Calculated properties

r2SCAN gives AlAg2Sc (Fm-3m, No. 225) a ΔH_f of -0.3 eV atom⁻¹.
r²SCAN+rVV10 gives a neutral vacant tellurium site (Va_Te) in InDy2Te (Cmcm, No. 63) (Te-rich) a formation enthalpy of 4.4 eV.
HSE06, on the structure from r²SCAN+U predicts that NiSrTeO6 (P312, No. 149) has an ε_∞ (HSE06) of 4.28.
r²SCAN+U predicts that the (110) surface of V3TiO9 (P2_1/c, No. 14) (on: anion) has a H adsorption energy at an anion site of -1.28 eV.
r2SCAN predicts that OsMn4V5 (P4/mmm, No. 123) has a modulus of rigidity of 92 GPa and an elastic modulus (E) of 216 GPa.
r²SCAN for the defects, against the other code's G0W0 band edges predicts that rh-indium sesquioxide has a p-type pinning energy E_pin(p) − E_VBM(G₀W₀) of 1.27 eV and an n-type dopability limit E_C − E_F (E_C from one-shot GW) of -2.19 eV.
r²SCAN+rVV10 predicts that the (010) surface of IrSr3 (Cmcm, No. 63) has a vacuum work function of 2.9 eV.
r²SCAN+U gives spinel Rh2MnO4 a density of 6.70 g/cm3 and an E_hull (compound itself excluded from the hull) of -15 meV/atom.